With DFT-PBEsol, we obtain for SrNiAuZn2 intermetallic (space group Cmcm, no. 63) (remark: doubtful) an energy of mixing from SrAu2Zn2 and SrNi2Zn2 in the I4/mmm structure of -11.16 meV/atom.